Calculated properties

compound & space group & case & method & result \\
\hline
PtCuRu2O8 & Immm, orthorhombic & - & LDA & density of states within about 0.4 eV of the Fermi energy 0.630 states/eV per atom \\
Al4Rh2Ru4NbTi & C2/m, monoclinic & - & MS-PBEl & density of states within about 0.4 eV of the Fermi energy 0.276 states/eV per atom; enthalpy of mixing ΔH_mix from the Cmmm end members TiRu2RhAl2 and NbRu2RhAl2 -10.22 meV atom⁻¹ \\
Al2Ta3Ti3C4 & P3m1, trigonal & - & r²SCAN & density of states within about 0.4 eV of the Fermi energy 0.296 states/eV per atom \\
Rh3IrYCa & R3m, rhombohedral & - & r2SCAN+SOC & density of states within about 0.4 eV of the Fermi energy 0.767 states/eV per atom; enthalpy of mixing ΔH_mix from the F-43m end members CaYIr4 and CaYRh4 -5.577 meV atom⁻¹ \\
Ga5InPd2Ir4 & I4/mmm, tetragonal & - & SCAN & density of states within about 0.4 eV of the Fermi energy 0.251 states/eV per atom \\
VZr2Se6 & P-31m & - & LDA & density of states within about 0.4 eV of the Fermi energy 0.507 states/eV per atom; electron spin polarization in an energy window around EF 60.36 %; highest spin moment of any atom 1.132 μ_B \\
1T-TaTe2 & P-3m1, trigonal & - & LDA & density of states within about 0.4 eV of the Fermi energy 0.564 states/eV per atom \\
Y6AlGaCN & F-43m & - & GGA-PBEsol & density of states within about 0.4 eV of the Fermi energy 0.315 states/eV per atom; modulus of rigidity (Hill average) 70.24 GPa; Hill-averaged Young's modulus 167.4 GPa; highest Γ-point phonon frequency of the simulation cell 489.9 1/cm; enthalpy of mixing ΔH_mix from the Fm-3m end members Y6AlGaN2 and Y6AlGaC2 -10.29 meV atom⁻¹; isotropic Poisson ratio (VRH) 0.192 \\
SnPd2Sr & C2/m, monoclinic & - & r²SCAN & density of states within about 0.4 eV of the Fermi energy 0.516 states/eV per atom; highest Γ-point phonon frequency of the simulation cell 190.3 1/cm \\
RhIrBaB2 & F222, orthorhombic & - & r²SCAN & density of states within about 0.4 eV of the Fermi energy 0.249 states/eV per atom \\
MoIrPt8 & P4/m & - & MS-B86bl & density of states within about 0.4 eV of the Fermi energy 0.929 states/eV per atom \\
SiGe2P4 & Fd-3m & - & WC & density of states within about 0.4 eV of the Fermi energy 0.498 states/eV per atom; enthalpy of mixing ΔH_mix from the Fd-3m end members Ge3P4 and Si3P4 47.73 meV atom⁻¹ \\
LaAgHgGa2 & F222 & - & LDA & density of states within about 0.4 eV of the Fermi energy 0.423 states/eV per atom \\
NiLaO3 & R-3c, rhombohedral & - & HSEsol & density of states within about 0.4 eV of the Fermi energy 0.086 states/eV per atom; electron spin polarization in an energy window around EF 100 %; highest spin moment of any atom 1.156 μ_B \\
Sn6AuNi5 & R-3, rhombohedral & -2.25% biaxial strain parallel to (0001) & vdW-DF-cx & density of states within about 0.4 eV of the Fermi energy 0.478 states/eV per atom \\
In3Al3Fe4Mn2 & I4/mmm, tetragonal & - & TM & density of states within about 0.4 eV of the Fermi energy 0.774 states/eV per atom; electron spin polarization in an energy window around EF -46.86 %; highest spin moment of any atom 2.562 μ_B \\